We ran r²SCAN on copper(II) metaphosphate in C2/c, #15 and found that its bulk over shear modulus is 1.77, its longitudinal sound speed is 5.41 km/s, its transverse sound speed is 3.07 km/s, its mean sound speed is 3.41 km/s, its Debye temperature is 445 K and its minimum lattice thermal conductivity is 1.2 W/(m K). We ran r²SCAN on Ta2Li16ON8 in R-3, #148 and found that its bulk over shear modulus is 1.29, its longitudinal sound speed is 6.79 km/s, its transverse sound speed is 4.19 km/s, its mean sound speed is 4.63 km/s, its Debye temperature is 649 K and its minimum lattice thermal conductivity is 1.9 W/(m K). We ran r²SCAN on AlSc7 in Fm-3m, #225 (remark: metallic, and in good metals electrons carry most of the heat) and found that its bulk over shear modulus is 1.75, its longitudinal sound speed is 5.88 km/s, its transverse sound speed is 3.35 km/s, its mean sound speed is 3.72 km/s, its Debye temperature is 387 K and its minimum lattice thermal conductivity is 0.85 W/(m K). When MnZn4S5 in Cm, #8 is calculated with r²SCAN, the bulk over shear modulus is 2.41, the longitudinal sound speed is 5.41 km/s, the transverse sound speed is 2.79 km/s, the mean sound speed is 3.13 km/s, the Debye temperature is 343 K and the minimum lattice thermal conductivity is 0.83 W/(m K).